{"formula": "CaNiO3", "sg": "I4/mcm", "case": "(100) slab, 7.6 Å thick film", "xc": "PBEsol+DMFT", "highest long-lived on-site d-electron moment in the paramagnetic (PM) phase [μ_B]": 0.231, "largest equal-time local magnetic moment of any d shell [μ_B]": 1.276, "QP mass enhancement": 1.245}
{"formula": "Ti3Ir2Ge3", "sg": "P-62m", "case": "neutral Ti antisite on the Ir site (TiIr), supercell of 24 atoms", "xc": "r2SCAN+SOC", "remark": "doubtful: the average over energy may be far from the value at the Fermi level itself, and can even change the other way", "DOS near EF (about ±0.4 eV) [states/eV per atom]": 0.638}
{"formula": "Ta3MoZn8", "sg": "P3m1", "case": "neutral Zn vacancy (site 3 of 4), 36-atom cell, from the pure elements", "xc": "DFT (PBEsol)", "formation enthalpy [eV]": 1.9}
{"formula": "SrMgCu10", "sg": "Pmmm", "case": "neutral Cu vacancy (site 5 of 5), 24-atom cell", "xc": "HSE06 hybrid DFT", "DOS near EF (about ±0.4 eV) [states/eV per atom]": 0.264}
{"formula": "SrCa5Sn10", "sg": "Amm2", "xc": "r2SCAN meta-GGA", "DOS near EF (about ±0.4 eV) [states/eV per atom]": 0.367, "shear modulus (VRH average) [GPa]": 19.82, "aggregate Young's modulus Y (VRH) [GPa]": 50.74, "E_mix (ref. Sr3Sn5 and Ca3Sn5, both Cmcm) [meV atom⁻¹]": 11.39, "ν_VRH": 0.280, "longitudinal wave velocity of the polycrystalline aggregate [km/s]": 3.506}
{"formula": "InGaAlSb3", "sg": "P3m1", "case": "neutral In vacancy (VIn) (site 2 of 2), supercell of 36 atoms", "xc": "DFT-LDA", "remark": "doubtful: the moment doesn't fit the electron count, so bands are partly filled on this k-mesh", "net μ_spin per cell [μ_B]": 0.730, "highest spin magnetic moment among all atomic sites [μ_B]": 0.211}
{"formula": "Ti3Mo3Ge2Si", "sg": "P-62m", "xc": "DFT-LDA", "DOS near EF (about ±0.2 eV) [states/eV per atom]": 0.851}
{"formula": "CeCo2B2C", "sg": "I4/mmm", "xc": "SG4", "volume [A^3/atom]": 11}